Computed values

* Zr2GeSiO8 (Pm): DFT-PBE electron effective mass m* 0.50 m₀
* Zn4TeSSe2 (P3m1), 1 + 1 superlattice: r2SCAN+D3(BJ) electron effective mass m* 0.14 m₀
* cubic perovskite MgAgF3 (Pm-3m): DFT-PBE electron effective mass m* 0.45 m₀
* ordered Al0.5Ga0.5N (P-4m2), m/n superlattice, m = 4, n = 4: DFT (r2SCAN) electron effective mass m* 0.28 m₀
* KLaHfSnO6 (P4/mmm), 2 + 2 superlattice: DFT-PBEsol electron effective mass m* 0.47 m₀
* HfTiO4 (P-4m2): DFT-PBE (remark: doubtful) electron effective mass m* 1.06 m₀
* NiTiGe half-Heusler: RPBE electron effective mass m* 0.91 m₀
* ordered Ta0.5Nb0.5N (Imm2), m/n superlattice, m = 1, n = 1: DFT-PBE electron effective mass m* 0.48 m₀
* Sn2Ge2TeSSe2 (Pm), 3 + 3 superlattice: MS2 (remark: doubtful: the gap is so narrow that the bands may be inverted) electron effective mass m* 0.26 m₀
* zinc-blende AlP (F-43m): GLLB-SC electron effective mass m* 0.34 m₀
* SnCsClI2 (P4/mmm): DFT (r2SCAN) electron effective mass m* 0.09 m₀
* PbFCl-type BaFBr: DFT (LDA) electron effective mass m* 0.51 m₀
* cubic PbCsCl3: DFT-PBEsol electron effective mass m* 0.25 m₀
* BiNaTe2 (I41/amd): AM05 electron effective mass m* 0.06 m₀
* MgLiNaGeO4 (C2/m), m/n superlattice, m = 2, n = 2: DFT-PBE electron effective mass m* 0.38 m₀
* ordered W0.5Mo0.5SeS (P-6m2), m/n superlattice, m = 2, n = 2: GFN1-xTB (tight binding) electron effective mass m* 0.59 m₀